At the DFT (r2SCAN) level, FrPb$_2$F$_5$ (#139) shows a formation enthalpy of -2.61 eV atom⁻¹.

At the DFT-LDA level, Y3Au2Ga (P4/mmm) (+1.5% uniaxial strain along [100]) shows a calculated bandgap energy of 0.00 eV.

At the MACE-MPA-0 (machine-learned potential) level, VMoF$_6$ (#148) (+2.25% strain along [11$\bar{2}$0], no Poisson relaxation) shows a lowest q = 0 optical phonon frequency ν$_{opt}$ (minus sign if imaginary) of 100.9 cm^-1.

At the SevenNet-0 (machine-learned potential) level, Ta$_2$CoRu$_5$ (#139) shows a K$_0$ of 266 GPa.

At the DFT (PBEsol) level, MgScCu2 (P63/mmc) shows a K$_0$ of 87 GPa.

At the PET-MAD-S 1.6+D3(BJ) (machine-learned potential) level, CsSnGaF$_6$ (#1) shows a formation enthalpy of -2.83 eV atom⁻¹.

According to HISS, InGaSeTe (#1) has a calculated bandgap energy of 1.17 eV.

At the DFT (PBEsol) level, ZnYAl$_4$ (#164) (remark: without LO-TO splitting) shows a highest-frequency Γ mode without LO–TO splitting of 434 cm^-1.

According to hybrid DFT (HSE06), Rh$_3$Pt$_3$Au$_2$Zn$_4$ (#139) (-0.8% [001] uniaxial strain) has an average volume per atom of 14.5 Å^3/atom.

At the PET-OMAD-S (machine-learned potential) level, Na$_2$ZnSiS$_2$Se$_2$ (#42) ((010) biaxial strain, ε = -1.2%) shows an average volume per atom of 23.6 Å^3/atom.

At the DFT (PBEsol) level, TiNb$_2$AlC$_2$ (#156) shows a formation enthalpy of -0.72 eV atom⁻¹.

At the rVV10 level, HfIr7 (Fm-3m) shows a formation enthalpy of -0.37 eV atom⁻¹.

According to DFT-LDA, Ba2 Br2 F1 H1 (P-4m2) (remark: doubtful: it includes the strain energy of another functional's geometry) has a formation enthalpy of -2.54 eV atom⁻¹.

According to hybrid DFT (HSE06), Mg2Sc2Cd3Zn (P-4m2) has an average volume per atom of 20.4 Å^3/atom.

According to DD-PBE0+SOC, Sr$_2$AsI (#166) (+3% strain along [1$\bar{1}$00], no Poisson relaxation) has a calculated bandgap energy of 2.54 eV.

At the vdW-DF3-opt1 level, NbVO$_5$ (#31) ((001) biaxial strain, ε = +1.6%) shows a calculated bandgap energy of 1.68 eV.